O_i near the SiO₂/4H-SiC(11-20) interface (in a-SiO₂, 3.5 Å from interface 1, nearest neighbours 1 O + 1 Si (q = +1) and 2 Si (q = -2)) was studied in TASK (remark: one site in one model; one charge is only metastable; not converged with the cell's size; the same calculation in HSE06 missed its lab check), where its thermodynamic transition level ε(+1/0) relative to the 4H-SiC valence band maximum equals -1.79 eV.